Formula & Symmetry & System & measured & Method & Result \\
\hline
orthorhombic GeS & Pnma, no. 62 & - & band gap 1.8 eV (300 K) & HSE06@PBE & computed band gap 1.68 eV \\
TiSiC₂ & P3m1, no. 156 & at p = 12 GPa & - & DFT-PBE & me* 0.90 m_0 \\
CrMoC2 & R-3m & - & - & SevenNet-l3i5 (machine-learned potential) & volume 9.6 A^3/atom \\
Hf₂WGeO₈ & P2, no. 3 & - & - & DFT-r2SCAN & average of the 6 shortest interatomic distances from the W site 1.944 Å \\